{"formula": "InSiO3", "sg": "P-31m, No. 162", "case": "(11-20) surface, d_slab = 9.5 Å", "xc": "mBEEF", "E_vac − E_CBM [eV]": 4.67}
{"formula": "NbMo2", "sg": "Fd-3m, No. 227", "xc": "optB88-vdW", "density of states within about 0.4 eV of the Fermi energy [states/eV per atom]": 1.110}
{"formula": "Ru2CoAl3", "sg": "P4/mmm, No. 123", "case": "neutral Ru monovacancy (V_Ru), 24-atom cell, μi = μi(pure element)", "xc": "LDA", "formation energy [eV]": 1.36}
{"formula": "InGa6P2As5", "sg": "Cm", "case": "neutral Ga vacancy (site 1 of 6), 28-atom cell", "xc": "mBEEF", "calculated largest energy gap near the Fermi level [eV]": 0.833, "calculated E_LUMO − E_HOMO [eV]": 0.000}
{"formula": "Mg2ZnO3", "sg": "P42/mmc, No. 131", "case": "In dopant on a Zn site (In_Zn), 1/4 substitution", "xc": "rVV10", "remark": "doubtful", "net spin magnetisation per cell [Bohr magnetons]": 0.002, "largest on-site spin moment [Bohr magnetons]": 0.000}
{"formula": "MnCoZn2", "sg": "P4mm, No. 99", "case": "neutral Zn antisite on the Mn site (Zn_Mn), 32 atoms per supercell", "xc": "r2SCAN", "density of states within about 0.4 eV of the Fermi energy [states/eV per atom]": 0.484, "spin polarization around the Fermi energy [%]": -22.65, "net spin magnetisation per cell [Bohr magnetons]": 6.426, "largest on-site spin moment [Bohr magnetons]": 3.791}
{"formula": "SrPbSSe", "sg": "R3m, No. 160", "xc": "HSE06", "cell volume per atom [Å^3/atom]": 28.7}
{"formula": "LaGa3Al", "sg": "I4mm, No. 107", "xc": "PBEsol", "density of states within about 0.4 eV of the Fermi energy [states/eV per atom]": 0.413}
{"formula": "Ru2Ni3Cu2", "sg": "R-3m, No. 166", "case": "(11-20) surface, d_slab = 6.5 Å", "xc": "MACE-MPA-0 (machine-learned potential)", "specific surface energy [J m⁻²]": 2.20}
{"formula": "Ta3Mo", "sg": "C2/m", "case": "(100) surface, 4.6 Å film", "xc": "r2SCAN", "specific surface energy [J m⁻²]": 2.76}
{"formula": "RaPo", "sg": "Fm-3m", "xc": "PBEsol", "cell volume per atom [Å^3/atom]": 48.2}
{"formula": "MgCuS2", "sg": "P3m1, No. 156", "xc": "PET-MAD-S 1.6 (machine-learned potential)", "cell volume per atom [Å^3/atom]": 20.0}
{"formula": "TaV2Fe3", "sg": "P4/mmm", "xc": "HSE06", "density of states within about 0.4 eV of the Fermi energy [states/eV per atom]": 0.315}
{"formula": "monoclinic AlNbO4", "sg": "C2/m", "case": "Zr substituting for Al, 1 in 6", "xc": "r2SCAN", "remark": "doubtful", "largest on-site spin moment [Bohr magnetons]": 0.319}
{"formula": "Ba4La3YTe8", "sg": "R-3m, No. 166", "case": "Sr dopant on a Ba site (Sr_Ba) (site 1 of 2), 1/8 substitution", "xc": "r2SCAN", "substitution energy [eV]": 0.42}
{"formula": "Zr5Sn3C", "sg": "P63/mcm, No. 193", "case": "neutral Zr monovacancy (V_Zr) (8-fold site), 36-atom cell, μi = μi(pure element)", "xc": "r2SCAN", "formation energy [eV]": 1.81}
{"formula": "LiIrPb2O6", "sg": "R3, No. 146", "case": "In dopant on a Pb site (In_Pb) (site 2 of 2), 1/8 substitution", "xc": "PBEsol", "density of states within about 0.4 eV of the Fermi energy [states/eV per atom]": 0.391}
{"formula": "Ta4Nb3", "sg": "P6/mmm, No. 191", "xc": "HSE06", "density of states within about 0.4 eV of the Fermi energy [states/eV per atom]": 0.704}
{"formula": "AgCrO3F", "sg": "C2/m", "case": "sheet, 2 layers", "xc": "SCAN+rVV10", "E_vac − E_CBM [eV]": 5.96}
{"formula": "SnGe4S3Te2", "sg": "R3m, No. 160", "case": "(11-20) surface, d_slab = 8.1 Å", "xc": "PBEsol", "specific surface energy [J m⁻²]": 0.27}
{"formula": "LaScAl2", "sg": "P4/mmm, No. 123", "case": "(110) surface, d_slab = 12.5 Å", "xc": "HSE06", "WF [eV]": 3.30}
{"formula": "LiTiIrSi", "sg": "F-43m, No. 216", "xc": "r2SCAN", "a-axis lattice constant [Å]": 5.955}
{"formula": "Ga6PSb5", "sg": "Pm", "case": "neutral Ga vacancy (site 2 of 6), 24-atom cell, from the pure elements", "xc": "HSE06", "remark": "doubtful: it includes the strain energy of another functional's geometry", "formation energy [eV]": 3.27}
{"formula": "Si", "sg": "P21/m", "case": "(010) surface, 9.6 Å film, hydrogen-capped", "xc": "PBEsol", "ionization energy [eV]": 4.97}
{"formula": "ZnCr2Te4", "sg": "Fd-3m", "case": "neutral Zn interstitial, 28-atom cell, from the pure elements", "xc": "r2SCAN", "formation energy [eV]": 1.19}
{"formula": "Cu4Rh2TiAl5", "sg": "I4/mmm, No. 139", "xc": "MACE-MPA-0 (machine-learned potential)", "bulk modulus K [GPa]": 145}
{"formula": "InNbO4", "sg": "P2/c", "case": "Cu substituting for In, 12.5% Cu", "xc": "r2SCAN", "net spin magnetisation per cell [Bohr magnetons]": 2, "largest on-site spin moment [Bohr magnetons]": 1.028}
{"formula": "Hf2ZrSn2S10", "sg": "Cm, No. 8", "case": "2D slab, 1-layer-thick film", "xc": "r2SCAN+rVV10", "directionally averaged hole effective mass (harmonic mean) [m_0]": 0.393}
{"formula": "Ru3Rh2CoAl6", "sg": "Immm", "case": "neutral Rh vacancy, 24-atom cell", "xc": "r2SCAN", "average outward breathing displacement of the defect's nearest neighbours [Å]": -0.010, "maximum host-atom displacement Δr_max [Å]": 0.019}
{"formula": "PbHfO3", "sg": "Ima2, No. 46", "case": "neutral O monovacancy (V_O) (2-fold site), 30-atom cell, μi = μi(pure element)", "xc": "mBEEF", "remark": "doubtful: it includes the strain energy of another functional's geometry", "formation energy [eV]": 5.35}
{"formula": "Ba2Au5As3", "sg": "C222, No. 21", "case": "Zn dopant on an Au site (Zn_Au) (site 4 of 4), 1/15 substitution", "xc": "optB88-vdW", "density of states within about 0.4 eV of the Fermi energy [states/eV per atom]": 0.338}
{"formula": "Y2PdCuAl4", "sg": "Amm2, No. 38", "case": "(010) surface, d_slab = 10.6 Å", "xc": "PET-OMAD-S (machine-learned potential)", "specific surface energy [J m⁻²]": 1.46}